Simulation summary

tetragonal Pt<sub>4</sub>Pd<sub>3</sub>Si (I4/mmm), strained +1.12% in shear between [110] and [001] by PET-OMat-S (machine-learned potential) → total energy per atom referenced to zero strain 0.363 meV atom⁻¹, tangential stress 0.702 GPa